Computed values

With PBEsol, we obtain for HfZr3Si8 (space group Amm2) a near-Fermi-level density of states (DOS, window half-width ≈ 0.4 eV) of 0.251 states/eV per atom.
With LDA, we obtain for Pt3Fe (space group P4/mmm) (-0.8% uniaxial strain along [100]) a near-Fermi-level density of states (DOS, window half-width ≈ 0.4 eV) of 1.030 states/eV per atom, a max. atomic spin moment m_s of 3.038 μ_B, an E_strain of 0.705 meV per atom and a uniaxial stress (+ tensile, − compressive) of -1.862 GPa. Experimentally, unstrained Pt3Fe (phase not stated) has an ordered moment of 3.3 μB (for Fe).
Calculations on Ti2NbCN2 (space group Amm2) (biaxially strained by +0.5% in the (100) plane) with PBEsol yield a near-Fermi-level density of states (DOS, window half-width ≈ 0.4 eV) of 0.373 states/eV per atom, an E_strain of 1.044 meV per atom and an avg. in-plane stress (+ = tension) of 3.651 GPa.
Calculations on β-cobalt with LAK (remark: doubtful) yield a near-Fermi-level density of states (DOS, window half-width ≈ 0.4 eV) of 1.895 states/eV per atom.
Calculations on WMo3N2 (space group Cm) (biaxially strained by -4.5% in the (001) plane) with PBE yield a near-Fermi-level density of states (DOS, window half-width ≈ 0.4 eV) of 0.533 states/eV per atom, an E_strain of 67.17 meV per atom and an avg. in-plane stress (+ = tension) of -21.23 GPa.
With PBE+D3(BJ), we obtain for InB5N5P (space group P3m1) a near-Fermi-level density of states (DOS, window half-width ≈ 0.4 eV) of 0.293 states/eV per atom.
Calculations on Sc2Ge2Te5 (space group P3m1) (P3m1 order with 36% unlike pairs) with rev-vdW-DF2 yield a near-Fermi-level density of states (DOS, window half-width ≈ 0.4 eV) of 0.238 states/eV per atom and an energy relative to the P-3m1 ordering with 29% unlike pairs of 3.776 meV per atom.
With LAK, we obtain for Zr6C5N (space group P-3m1) a near-Fermi-level density of states (DOS, window half-width ≈ 0.4 eV) of 0.144 states/eV per atom.
Calculations on RuV2WO10 (space group Pmn21) with r2SCAN yield a near-Fermi-level density of states (DOS, window half-width ≈ 0.4 eV) of 0.224 states/eV per atom.
With PBE, we obtain for Sb3Al4P4As3 (space group R3m) a near-Fermi-level density of states (DOS, window half-width ≈ 0.4 eV) of 0.139 states/eV per atom.
With PBEsol, we obtain for Sn3Ge3As8 (space group R-3m) a near-Fermi-level density of states (DOS, window half-width ≈ 0.4 eV) of 0.580 states/eV per atom.
Calculations on MnCoNi2 (space group Pmmm) with PBE yield a near-Fermi-level density of states (DOS, window half-width ≈ 0.4 eV) of 1.211 states/eV per atom and a max. atomic spin moment m_s of 2.815 μ_B.
With PBE, we obtain for HfTi3Si8 (space group C222) (biaxially strained by -3.6% in the (001) plane) a near-Fermi-level density of states (DOS, window half-width ≈ 0.4 eV) of 0.334 states/eV per atom and an avg. in-plane stress (+ = tension) of -17.98 GPa.
Calculations on Co2ZnSn (space group P4/mmm) (alternating spin-up and spin-down (100) planes) with PBEsol yield a near-Fermi-level density of states (DOS, window half-width ≈ 0.4 eV) of 0.680 states/eV per atom, a max. atomic spin moment m_s of 0.288 μ_B and a ΔE vs. the FM-initialized calculation of -0.26 meV per Co atom.
Calculations on CuAl5 (space group P-3m1) (uniaxial strain ∥ [0001]: -1.5%) with LDA yield a near-Fermi-level density of states (DOS, window half-width ≈ 0.4 eV) of 0.361 states/eV per atom.
With r2SCAN, we obtain for Y5Pb3 (space group P63/mcm) a near-Fermi-level density of states (DOS, window half-width ≈ 0.4 eV) of 0.573 states/eV per atom.